Calculated properties

AuCu3-type Pd3Mg (averaged over orientations, single crystal with fully diffuse surfaces) was studied in r2SCAN with spin–orbit coupling + a Boltzmann size-effect model (remark: not checked against measurements; its bulk resistivity comes from a calculation that missed its lab check), where its thin-film resistivity at 295 K (5 nm thick) equals 18.7 μΩ cm, its thin-film resistivity at 295 K (10 nm thick) equals 14.2 μΩ cm, its thin-film resistivity at 295 K (20 nm thick) equals 11.6 μΩ cm and its thin-film resistivity at 295 K (50 nm thick) equals 9.96 μΩ cm.

Within RPBE + a Boltzmann size-effect model, InHfCu2 (Fm-3m) (averaged over orientations, single crystal with fully diffuse surfaces) (remark: not checked against measurements; its bulk resistivity comes from a calculation that missed its lab check) is found to have a thin-film resistivity at 295 K (5 nm thick) of 26.1 μΩ cm, a thin-film resistivity at 295 K (10 nm thick) of 19.9 μΩ cm, a thin-film resistivity at 295 K (20 nm thick) of 16.6 μΩ cm and a thin-film resistivity at 295 K (50 nm thick) of 14.8 μΩ cm.

Ti3B4 (Immm) ((010) top surface, current in that plane and perpendicular to [100], single crystal with fully diffuse surfaces) was studied in r2SCAN + a Boltzmann size-effect model (remark: not checked against measurements; its bulk resistivity comes from a calculation that missed its lab check), where its thin-film resistivity at 295 K (5 nm thick) equals 35.4 μΩ cm, its thin-film resistivity at 295 K (10 nm thick) equals 28.1 μΩ cm and its thin-film resistivity at 295 K (20 nm thick) equals 23.9 μΩ cm.

Within r2SCAN + a Boltzmann size-effect model, Au2ScAl (Fm-3m) (averaged over orientations, single crystal with fully diffuse surfaces) (remark: not checked against measurements; its bulk resistivity comes from a calculation that missed its lab check; the phonons aren't converged; the lattice has imaginary phonons at 295 K in one or more functionals) is found to have a thin-film resistivity at 295 K (5 nm thick) of 53.3 μΩ cm, a thin-film resistivity at 295 K (10 nm thick) of 47.5 μΩ cm, a thin-film resistivity at 295 K (20 nm thick) of 44.8 μΩ cm and a thin-film resistivity at 295 K (50 nm thick) of 43.4 μΩ cm.

beta′-ZnAg ((111) top surface, current along [10-1], single crystal with fully diffuse surfaces) was studied in r2SCAN + a Boltzmann size-effect model (remark: not checked against measurements; its bulk resistivity comes from a calculation that missed its lab check), where its thin-film resistivity at 295 K (5 nm thick) equals 14.6 μΩ cm, its thin-film resistivity at 295 K (10 nm thick) equals 10.0 μΩ cm and its thin-film resistivity at 295 K (20 nm thick) equals 7.57 μΩ cm.

ordered Mg0.5Cd0.5Ag (Fm-3m) (averaged over orientations, single crystal with fully diffuse surfaces) was studied in RPBE + a Boltzmann size-effect model (remark: not checked against measurements; its bulk resistivity comes from a calculation that missed its lab check), where its thin-film resistivity at 295 K (5 nm thick) equals 14.0 μΩ cm, its thin-film resistivity at 295 K (10 nm thick) equals 9.91 μΩ cm, its thin-film resistivity at 295 K (20 nm thick) equals 7.62 μΩ cm and its thin-film resistivity at 295 K (50 nm thick) equals 6.17 μΩ cm.

phi-In2Ag (I4/mcm) ((110) top surface, current along [1-11], single crystal with fully diffuse surfaces) was studied in r2SCAN + a Boltzmann size-effect model (remark: not checked against measurements; its bulk resistivity comes from a calculation that missed its lab check), where its thin-film resistivity at 295 K (5 nm thick) equals 18.7 μΩ cm, its thin-film resistivity at 295 K (10 nm thick) equals 16.0 μΩ cm and its thin-film resistivity at 295 K (20 nm thick) equals 14.4 μΩ cm.

Within r2SCAN + a Boltzmann size-effect model, C54 TiGe2 (Fddd) ((100) top surface, current along [011], single crystal with fully diffuse surfaces, with a the shortest axis and c the longest) (remark: not checked against measurements; its bulk resistivity comes from a calculation that missed its lab check) is found to have a thin-film resistivity at 295 K (5 nm thick) of 31.5 μΩ cm, a thin-film resistivity at 295 K (10 nm thick) of 22.8 μΩ cm and a thin-film resistivity at 295 K (20 nm thick) of 18.3 μΩ cm.

211 MAX phase vanadium aluminum carbide ((11-20) top surface, current in that plane and perpendicular to [1-100], single crystal with fully diffuse surfaces) was studied in r2SCAN + a Boltzmann size-effect model (remark: not checked against measurements; its bulk resistivity comes from a calculation that missed its lab check), where its thin-film resistivity at 295 K (5 nm thick) equals 97.1 μΩ cm, its thin-film resistivity at 295 K (10 nm thick) equals 79.0 μΩ cm and its thin-film resistivity at 295 K (20 nm thick) equals 69.4 μΩ cm.

Within r2SCAN + a Boltzmann size-effect model, 6R-calcium disilicide (R-3m) ((10-10) top surface, current in that plane and perpendicular to [-12-10], single crystal with fully diffuse surfaces) (remark: not checked against measurements; its bulk resistivity comes from a calculation that missed its lab check) is found to have a thin-film resistivity at 295 K (5 nm thick) of 59.0 μΩ cm, a thin-film resistivity at 295 K (10 nm thick) of 44.4 μΩ cm and a thin-film resistivity at 295 K (20 nm thick) of 36.2 μΩ cm.

HfRuP (P-62m) ((0001) top surface, current along [11-20], single crystal with fully diffuse surfaces) was studied in PBEsol + a Boltzmann size-effect model (remark: not checked against measurements; its bulk resistivity comes from a calculation that missed its lab check; the lattice has imaginary phonons at 295 K in one or more functionals; the mean free path is too short for Boltzmann transport to be reliable), where its thin-film resistivity at 295 K (5 nm thick) equals 476 μΩ cm, its thin-film resistivity at 295 K (10 nm thick) equals 448 μΩ cm and its thin-film resistivity at 295 K (20 nm thick) equals 436 μΩ cm.

CsCl-type RuSc (averaged over orientations, single crystal with fully diffuse surfaces) was studied in PBEsol + a Boltzmann size-effect model (remark: not checked against measurements; its bulk resistivity comes from a calculation that missed its lab check), where its thin-film resistivity at 295 K (5 nm thick) equals 15.0 μΩ cm, its thin-film resistivity at 295 K (10 nm thick) equals 11.5 μΩ cm, its thin-film resistivity at 295 K (20 nm thick) equals 9.74 μΩ cm and its thin-film resistivity at 295 K (50 nm thick) equals 8.71 μΩ cm.

In2PdLi (Fm-3m) ((111) top surface, current along [10-1], single crystal with fully diffuse surfaces) was studied in r2SCAN + a Boltzmann size-effect model (remark: not checked against measurements; its bulk resistivity comes from a calculation that missed its lab check), where its thin-film resistivity at 295 K (5 nm thick) equals 23.8 μΩ cm, its thin-film resistivity at 295 K (10 nm thick) equals 16.8 μΩ cm and its thin-film resistivity at 295 K (20 nm thick) equals 13.0 μΩ cm.

Within r2SCAN + a Boltzmann size-effect model, D022-TiGa3 (I4/mmm) ((100) top surface, current along [010], single crystal with fully diffuse surfaces) (remark: not checked against measurements; its bulk resistivity comes from a calculation that missed its lab check) is found to have a thin-film resistivity at 295 K (5 nm thick) of 31.0 μΩ cm, a thin-film resistivity at 295 K (10 nm thick) of 21.6 μΩ cm and a thin-film resistivity at 295 K (20 nm thick) of 16.4 μΩ cm.

Pt2Mo-type VNi2 (Immm) ((001) top surface, current along [100], single crystal with fully diffuse surfaces) was studied in r2SCAN + a Boltzmann size-effect model (remark: not checked against measurements; its bulk resistivity comes from a calculation that missed its lab check), where its thin-film resistivity at 295 K (5 nm thick) equals 11.3 μΩ cm, its thin-film resistivity at 295 K (10 nm thick) equals 10.2 μΩ cm and its thin-film resistivity at 295 K (20 nm thick) equals 9.65 μΩ cm.

Within r2SCAN + a Boltzmann size-effect model, Al3Ni5 (Cmmm) ((001) top surface, current in that plane and perpendicular to [110], single crystal with fully diffuse surfaces, with the a axis shorter than b) (remark: not checked against measurements; its bulk resistivity comes from a calculation that missed its lab check) is found to have a thin-film resistivity at 295 K (5 nm thick) of 29.8 μΩ cm, a thin-film resistivity at 295 K (10 nm thick) of 22.1 μΩ cm and a thin-film resistivity at 295 K (20 nm thick) of 18.0 μΩ cm.

Within RPBE + a Boltzmann size-effect model, Co2HfSi2 (I4/mmm) (averaged over orientations, single crystal with fully diffuse surfaces) (remark: not checked against measurements; its bulk resistivity comes from a calculation that missed its lab check) is found to have a thin-film resistivity at 295 K (5 nm thick) of 31.2 μΩ cm, a thin-film resistivity at 295 K (10 nm thick) of 24.1 μΩ cm, a thin-film resistivity at 295 K (20 nm thick) of 20.2 μΩ cm and a thin-film resistivity at 295 K (50 nm thick) of 18.0 μΩ cm.

Ni2LaSi (R-3m) ((11-20) top surface, current along [1-10-1], single crystal with fully diffuse surfaces) was studied in r2SCAN + a Boltzmann size-effect model (remark: not checked against measurements; its bulk resistivity comes from a calculation that missed its lab check), where its thin-film resistivity at 295 K (5 nm thick) equals 63.3 μΩ cm, its thin-film resistivity at 295 K (10 nm thick) equals 52.6 μΩ cm and its thin-film resistivity at 295 K (20 nm thick) equals 46.3 μΩ cm.

Within r2SCAN + a Boltzmann size-effect model, In2RhLi (Fm-3m) ((110) top surface, current along [1-10], single crystal with fully diffuse surfaces) (remark: not checked against measurements; its bulk resistivity comes from a calculation that missed its lab check) is found to have a thin-film resistivity at 295 K (5 nm thick) of 14.6 μΩ cm, a thin-film resistivity at 295 K (10 nm thick) of 11.8 μΩ cm and a thin-film resistivity at 295 K (20 nm thick) of 10.2 μΩ cm.

tetragonal pentamolybdenum trisilicide (I4/mcm) ((001) top surface, current along [100], single crystal with fully diffuse surfaces) was studied in r2SCAN + a Boltzmann size-effect model (remark: not checked against measurements; its bulk resistivity comes from a calculation that missed its lab check), where its thin-film resistivity at 295 K (5 nm thick) equals 52.1 μΩ cm, its thin-film resistivity at 295 K (10 nm thick) equals 45.6 μΩ cm and its thin-film resistivity at 295 K (20 nm thick) equals 42.4 μΩ cm.

Within r2SCAN + a Boltzmann size-effect model, hexagonal Laves phase Os2Sc ((10-10) top surface, current in that plane and perpendicular to [-12-10], single crystal with fully diffuse surfaces) (remark: not checked against measurements; its bulk resistivity comes from a calculation that missed its lab check; the mean free path is too short for Boltzmann transport to be reliable) is found to have a thin-film resistivity at 295 K (5 nm thick) of 39.4 μΩ cm, a thin-film resistivity at 295 K (10 nm thick) of 37.9 μΩ cm and a thin-film resistivity at 295 K (20 nm thick) of 37.1 μΩ cm.

InRuSc2 (P4/mmm) ((100) top surface, current along [010], single crystal with fully diffuse surfaces) was studied in r2SCAN + a Boltzmann size-effect model (remark: not checked against measurements; its bulk resistivity comes from a calculation that missed its lab check), where its thin-film resistivity at 295 K (5 nm thick) equals 27.1 μΩ cm, its thin-film resistivity at 295 K (10 nm thick) equals 22.9 μΩ cm and its thin-film resistivity at 295 K (20 nm thick) equals 20.5 μΩ cm.

RuLu (Pm-3m) (averaged over orientations, single crystal with fully diffuse surfaces) was studied in r2SCAN with spin–orbit coupling + a Boltzmann size-effect model (remark: not checked against measurements; its bulk resistivity comes from a calculation that missed its lab check), where its thin-film resistivity at 295 K (5 nm thick) equals 15.2 μΩ cm, its thin-film resistivity at 295 K (10 nm thick) equals 11.4 μΩ cm, its thin-film resistivity at 295 K (20 nm thick) equals 9.45 μΩ cm and its thin-film resistivity at 295 K (50 nm thick) equals 8.28 μΩ cm.

Ni2CaP2 (I4/mmm) ((101) top surface, current in that plane and perpendicular to [010], single crystal with fully diffuse surfaces) was studied in r2SCAN + a Boltzmann size-effect model (remark: not checked against measurements; its bulk resistivity comes from a calculation that missed its lab check), where its thin-film resistivity at 295 K (5 nm thick) equals 19.5 μΩ cm, its thin-film resistivity at 295 K (10 nm thick) equals 15.2 μΩ cm and its thin-film resistivity at 295 K (20 nm thick) equals 12.9 μΩ cm.